With DFT-PBEsol, we obtain for a 3-atom Ru cluster on hydroxylated monoclinic HfO2(-111), with 2.3 terminal OH and 2.3 bridging OH per nm² (unreacted with the surface) (remark: the same calculation in r2SCAN+rVV10 missed its lab check; rests on an intact structure that is metastable against reacting with the surface) an energy of the heaped or upright form less the flat-lying form of 0.15 eV.